Simulation summary

The initial uptake of bis(tert-butylimido)bis(dimethylamido)molybdenum after the inhibitor 3-hexyne (100 Pa; a layer with a one-molecule gap in each cell wherever it stays) on bare Mo(110) vs. amorphous Si3N4, NH2 and NH densities 4.3 and 4.3 nm⁻² (precursor pressure of 10 Pa) was studied in transition-state theory on r2SCAN+rVV10 (no better than guessing on published processes) (remark: this method missed its lab check on sticking probabilities; first steps on ideal surfaces, not a film's selectivity; one patch of a glass that a learned potential made; the slab has a lower form; this approach missed its lab check on selectivity; uptake on Mo(110) is rough), where its log10 of the ratio of the uptake rate on Mo(110) to that on Si3N4 at 150 °C equals -26.9, its log10 of the ratio of the uptake rate on Mo(110) to that on Si3N4 at 250 °C equals -22.2 and its log10 of the ratio of the uptake rate on Mo(110) to that on Si3N4 at 350 °C equals -19.0.